Simulation summary

We ran PET-MAD-S 1.6 (machine-learned potential) on Y4Ag3Hg in #123 and found that its lowest optical phonon at the zone centre (negative if imaginary) is 42.88 cm⁻¹.

When V2Cr4C3N3 in P3m1 is calculated with DFT-PBEsol, the lowest optical phonon at the zone centre (negative if imaginary) is 131.1 cm⁻¹.

When Ge4Se3Te in R3m is calculated with PET-MAD-S 1.6 (machine-learned potential), the lowest optical phonon at the zone centre (negative if imaginary) is 46.21 cm⁻¹.

When Hf4ZrN4 in #87 is calculated with DFT-PBEsol, the lowest optical phonon at the zone centre (negative if imaginary) is 128.3 cm⁻¹.

When Ca2PbBiO6 in R3 is calculated with MACE-MPA-0 (machine-learned potential), the lowest optical phonon at the zone centre (negative if imaginary) is 120.4 cm⁻¹.

We ran PET-MAD-S 1.6 (machine-learned potential) on Zr6AgAu in Pm-3 and found that its lowest optical phonon at the zone centre (negative if imaginary) is 82.22 cm⁻¹.

We ran DFT (r2SCAN) on Pb3Sn2Se2Te3 in #12 and found that its lowest optical phonon at the zone centre (negative if imaginary) is -30.08 cm⁻¹.

When Ag2Zn2AlGaSe6 in #1 is calculated with DFT-PBEsol, the lowest optical phonon at the zone centre (negative if imaginary) is 33.87 cm⁻¹.

We ran EAM (force field) on TiTaCo4Ni2 in #25 and found that its lowest optical phonon at the zone centre (negative if imaginary) is 121.0 cm⁻¹.

When PbCdSnTe3 in #156 is calculated with PET-OMat-S (machine-learned potential), the lowest optical phonon at the zone centre (negative if imaginary) is 27.38 cm⁻¹.

When SrZnGe2O6 in #148 is calculated with MACE-MPA-0 (machine-learned potential), the lowest optical phonon at the zone centre (negative if imaginary) is 78.98 cm⁻¹.

We ran MACE-MPA-0 (machine-learned potential) on HgVC4N4S4 in #82 (remark: doubtful: it relaxed to a cell whose proportions differ from the given one's by over 8%) and found that its lowest optical phonon at the zone centre (negative if imaginary) is 26.44 cm⁻¹.

When Si2H2Cl4 in #14 is calculated with DFT (LDA), the lowest optical phonon at the zone centre (negative if imaginary) is 39.47 cm⁻¹.

We ran SevenNet-l3i5 (machine-learned potential) on MoPd7 in P-6m2 and found that its lowest optical phonon at the zone centre (negative if imaginary) is 34.10 cm⁻¹.

We ran EAM (force field) on Fe4Al3 in #139 (remark: doubtful: it relaxed to a cell whose proportions differ from the given one's by over 8%) and found that its lowest optical phonon at the zone centre (negative if imaginary) is 83.16 cm⁻¹.

We ran PET-OMat-S (machine-learned potential) on Ti2CoNiSi2 in #160 and found that its lowest optical phonon at the zone centre (negative if imaginary) is 119.5 cm⁻¹.

When C5H8F4N2O in #15 is calculated with rVV10, the lowest optical phonon at the zone centre (negative if imaginary) is 45.30 cm⁻¹.

We ran PET-OMAD-S (machine-learned potential) on Ge7Si in #115 (+1% uniaxial strain parallel to [100]) and found that its lowest optical phonon at the zone centre (negative if imaginary) is 68.11 cm⁻¹.

We ran DFT (r2SCAN) on YPt2Ge2 in P4/nmm (at 6 GPa) (remark: doubtful: the cell's symmetry or starting geometry may have kept it from a lower structure) and found that its lowest optical phonon at the zone centre (negative if imaginary) is 54.20 cm⁻¹.

We ran PET-MAD-S 1.6 (machine-learned potential) on CsHgAlF6 in #149 and found that its lowest optical phonon at the zone centre (negative if imaginary) is 45.75 cm⁻¹.

When Ti7CoCu8 in #25 is calculated with EAM (force field), the lowest optical phonon at the zone centre (negative if imaginary) is 34.71 cm⁻¹.

When NiAgCu2In2 in #156 is calculated with hybrid DFT (HSE06), the lowest optical phonon at the zone centre (negative if imaginary) is 52.77 cm⁻¹.

When SiH3Br in #36 is calculated with r2SCAN+D3(BJ), the lowest optical phonon at the zone centre (negative if imaginary) is 41.08 cm⁻¹.

We ran EAM (force field) on FeCo3Ag in #63 and found that its lowest optical phonon at the zone centre (negative if imaginary) is 91.21 cm⁻¹.

When Cs2TiClBr5 in #107 is calculated with DFT-PBEsol, the lowest optical phonon at the zone centre (negative if imaginary) is 34.81 cm⁻¹.

We ran hybrid DFT (HSE06) on AlSb in Cmcm and found that its lowest optical phonon at the zone centre (negative if imaginary) is 75.82 cm⁻¹.

We ran PET-OMat-S (machine-learned potential) on TiNbNi2Cu2 in #164 and found that its lowest optical phonon at the zone centre (negative if imaginary) is 88.75 cm⁻¹.

We ran SevenNet-l3i5 (machine-learned potential) on Au2Ga in #194 (remark: doubtful: it relaxed to a cell whose proportions differ from the given one's by over 8%) and found that its lowest optical phonon at the zone centre (negative if imaginary) is 33.31 cm⁻¹.

When AlAu3O6 in P-1 is calculated with DFT-PBEsol (remark: doubtful: it relaxed to a cell whose proportions differ from the given one's by over 8%), the lowest optical phonon at the zone centre (negative if imaginary) is 103.2 cm⁻¹, the mean electronic relative permittivity is 7.539 and the long-wavelength refractive index (mean over directions) is 2.746.

We ran DFT-PBEsol on Au2Pd3NiIn2 in Amm2 and found that its lowest optical phonon at the zone centre (negative if imaginary) is 59.56 cm⁻¹.

When ScAuGa in P-6m2 is calculated with MACE-MPA-0 (machine-learned potential), the lowest optical phonon at the zone centre (negative if imaginary) is 72.05 cm⁻¹.

When Mg2TaN3 in #64 is calculated with PET-OMat-S (machine-learned potential), the lowest optical phonon at the zone centre (negative if imaginary) is -168.5 cm⁻¹.